Simulation summary

Al(Me-amd)Cl2 adsorbed on Al/Cu-terminated η2-CuAl(001) (axes b < c < a), Me-amd: N,N'-dimethylacetamidinate
functional: optB88-vdW//rev-vdW-DF2
remark: the same calculation in rev-vdW-DF2 missed its lab check
adsorption energy E_ads (negative = bound): -2.18 eV
ΔEf (vs. Al(s), CH4(g), NH3(g), HCl(g), H2(g)): -1.59 eV

amorphous InGaZnO4 bearing 6.9 OH groups per square nanometer, C atom (in C6H16N2Zr; bonded to 3 H and C; one of 2 alike) of the adsorbed product of the step O-H* + O-Zr(NEtMe)3* → (O)2Zr(NEtMe)2* + HNEtMe (earlier: Zr(NEtMe)4 binds at O-H and loses NEtMe as HNEtMe), adsorbed at an areal density of 0.86/nm²
functional: HSE06 ΔSCF on r2SCAN+rVV10 geometries
remark: its lab check passed, but had no case like this; one small patch, and a learned potential made the glass; the surface is metastable, as it has a lower form; the product may have lower forms
C 1s binding energy (referenced to the vacuum level of the adsorbate-free surface, calibrated to one measured line): 289.22 eV

atomic boron incorporated interstitially just below the (10-10)-oriented Ru surface, B areal density 1.4 nm⁻², energetically preferred site in the top 2.15 Å of the solid
functional: rev-vdW-DF2
remark: this method missed its lab check on pure metals; a host atom moved far off its site
E_abs(B) vs. BH3(g) − 3/2 H2(g) (exothermic if < 0): -0.65 eV
ΔE relative to on-surface B: 0.70 eV

near-interface carbon interstitial in Al2O3/4H-SiC(0001), interface 1, 4H-SiC (0001) (Si face)/amorphous Al2O3, d = 1.1 Å into the Al2O3, in the +2 charge state bonded to 1 Al + 2 O, in the -2 charge state to 3 Al + 1 O
functional: HISS
remark: one site in one model; includes a wider rearrangement of the stack; the defect moves or rebonds away from this site; not converged with the cell's size; its depth differs with its charge; the same calculation in HSE06 missed its lab check
effective Hubbard correlation energy U of the defect at charge -1: -0.83 eV